First-principles data

When CH₃OH* → CH₃O* + H* on Mo(321) already carrying 7.2 × 10¹⁴ Cl adatoms/cm² (lateral cell area: 1.11 nm²) is calculated with r2SCAN+rVV10//rev-vdW-DF2 (remark: the same calculation in rev-vdW-DF2 missed its lab check on clean surfaces' barriers; any barrier to entering the layer is left out), the ETS − E(gas-phase reactant) is -0.81 eV. When the reaction Rh(MeCp)(chd)* → Rh(MeCp)* + chd* on Rh(111) precovered with 7.6 O per nm² (1.57 nm² cell, chd: 1,3-cyclohexadiene) is calculated with optB88-vdW//rev-vdW-DF2 (remark: the same calculation in rev-vdW-DF2 missed its lab check on clean surfaces' barriers; the layer has a lower arrangement that the search missed; the search may have missed a lower arrangement of the layer; any barrier to entering the layer is left out; DFT didn't follow the whole path), the ETS − E(gas-phase reactant) is -0.77 eV. We ran r2SCAN+rVV10//rev-vdW-DF2 on the reaction RuCl2(CO)3* → RuCl2(CO)2* + CO* on Ru(0001) precovered with 15.7 Zn per nm² (1.02 nm² cell) (remark: the same calculation in rev-vdW-DF2 missed its lab check on clean surfaces' barriers) and found that its ETS − E(gas-phase reactant) is -1.58 eV and its ΔETS relative to the clean surface (gas-phase reference for both) is 3.65 eV.